{"compound": "YSbO4", "space_group": "P-1", "method": "r²SCAN", "strongest infrared line [cm-1]": 364, "strongest infrared line's intensity [km/mol]": 620, "total infrared intensity [km/mol]": 4892, "highest polar longitudinal frequency [cm-1]": 800}
{"compound": "La3CuO6", "space_group": "No. 36", "method": "r2SCAN and HSE06", "elastic constant (C44) [GPa]": 28.8, "elastic constant (C55) [GPa]": 30.2, "elastic constant (C66) [GPa]": 31.6}
{"compound": "γ-calcium sulphate", "space_group": "No. 180", "system": "electrons in the conduction band", "method": "HSE06 + SOC", "Seebeck coefficient at 300 K (doping 1e+18 per cm³) [μV/K]": -434, "Seebeck coefficient at 300 K (doping 1e+19 per cm³) [μV/K]": -241, "Seebeck coefficient at 300 K (doping 1e+20 per cm³) [μV/K]": -85}
{"compound": "MgHgTe2", "space_group": "I-42d", "system": "at 300 K", "method": "r2SCAN+rVV10", "lattice thermal conductivity [W/(m K)]": 0.68, "isotopically pure lattice thermal conductivity [W/(m K)]": 0.69, "lattice thermal conductivity in 100 nm grains [W/(m K)]": 0.47, "lattice thermal diffusivity [mm²/s]": 0.58, "isochoric heat capacity [MJ/(m³ K)]": 1.17, "heat capacity weighted anharmonic linewidth percent of frequency": 5.0}